Computed values

Q: What does r²SCAN+rVV10 give for C10H18N2O7 [Pc, No. 7]?
A: The ⟨q_Bader⟩(C) is 0.73 e, the ⟨q_Bader⟩(H) is 0.21 e, the ⟨q_Bader⟩(O) is -1.26 e and the ⟨q_Bader⟩(N) is -1.08 e.

Task: estimate the r2SCAN result for CaLaPt2Zn2 [P-3m1].
Answer: ⟨q_Bader⟩(Ca) 1.41 e, ⟨q_Bader⟩(La) 1.61 e, ⟨q_Bader⟩(Pt) -1.53 e and ⟨q_Bader⟩(Zn) 0.02 e

Task: estimate the r2SCAN result for La3Ni8Zn3 [Immm].
Answer: ⟨q_Bader⟩(La) 1.37 e, ⟨q_Bader⟩(Ni) -0.50 e and ⟨q_Bader⟩(Zn) -0.05 e

Q: What does r2SCAN give for Rh4CaAs3 [P4/mmm, No. 123]?
A: The ⟨q_Bader⟩(Ca) is 1.43 e, the ⟨q_Bader⟩(Rh) is -0.25 e and the ⟨q_Bader⟩(As) is -0.15 e.